Calculated properties

formula & space group & system & theory & remark & result & lab value \\
\hline
scandium tantalum niobium nitride Sc2TaNbN4 & P-6m2 & P-6m2 order with 20% unlike pairs & PET-OMAD-S (machine-learned potential) & - & formation energy from the elements -1.70 eV/atom & - \\
scandium lanthanum aluminum oxide Sc2LaAlO6 & R3 & at 9 GPa & PBE & - & relative volume variation -5.125 % & - \\
CdSnO3 & C2/m & +2% biaxial strain in the (001) plane, other dimensions held & LDA & - & average in-plane stress (tensile positive) 5.641 GPa & - \\
ruthenium iridium niobium oxide RuIr2NbO8 & Cmm2 & -1% biaxial strain in the (001) plane & PBEsol & - & lattice parameter a 6.379 Å; unit-cell parameter b 6.497 Å; c-axis length 6.228 Å; density ρ 9.090 g/cc; average distance from each atom to its closest neighbor 1.963 Å; smallest first-neighbour distance of iridium 1.956 Å & - \\
scandium titanium nitride ScTi3N4 & Pm-3m & on the lattice of ScAl3N4 & LDA & - & DOS within ~0.2 eV of E_F 0.363 states/eV per atom & - \\
PtBi & Pm-3m & - & PBE & - & DOS within ~0.2 eV of E_F 0.413 states/eV per atom & - \\
Pd-Au compound PdAu & R-3m & - & r2SCAN & - & formation energy from the elements -0.07 eV/atom & - \\
hexagonal GaS & - & +2% biaxial strain in the (0001) plane & PBE+D3(BJ) & doubtful & energy relative to the unstrained structure 6.476 meV atom⁻¹ & - \\
magnesium beryllium nitride MgBe2N2 & P-3m1 & - & PET-OMat-S (machine-learned potential) & without LO-TO splitting & highest Γ-point phonon frequency 793 1/cm & - \\
Ag-In compound AgIn4 & I4/mmm & on the lattice of CuIn4 & PBEsol & - & DOS within ~0.2 eV of E_F 0.407 states/eV per atom & - \\
hafnium niobium carbide HfNbC2 & P4/mmm & - & PBE & - & lattice parameter a 3.227 Å; c-axis length 4.553 Å; density ρ 10.35 g/cc; average distance from each atom to its closest neighbor 2.277 Å & - \\
2H-WSe2 & P63/mmc & +1.5% biaxial strain in the (0001) plane, other dimensions held & GFN1-xTB (tight binding) & - & electron effective mass m* 0.68 mₑ & - \\
Tl6SeO6 & R-3 & on the lattice of Tl6TeO6 & mBJ & - & electron effective mass m* 0.53 mₑ & - \\
Mo4AlSe8 & F-43m & - & PBEsol & - & cell volume per atom 20.2 Å3/atom & - \\
cobalt nickel silicide CoNiSi2 & Pmc21 & +3% biaxial strain in the (010) plane & PBE & - & DOS within ~0.2 eV of E_F 0.365 states/eV per atom; average in-plane stress (tensile positive) 8.351 GPa & - \\
bcc Fe & Im-3m & - & PW91 & - & DOS within ~0.2 eV of E_F 0.967 states/eV per atom; average Fermi velocity 3.998 10⁵ m/s; spin polarisation of the electronic states near the Fermi level 46.75 %; maximum site-projected spin moment 2.202 μB & ordered moment 2.18 μB (for Fe, net of 3d and 4s parts, neutron diffraction) \\